As at the Te position (As_Te) in WHfSe2Te2 in P-6m2 (1 in 8) was studied in r²SCAN+D3(BJ), where its substitution energy equals 0.61 eV.